DFT results

[PBEsol] La₄Y₃ScO₁₂ (P1̄): formation energy per atom = -3.59 eV atom⁻¹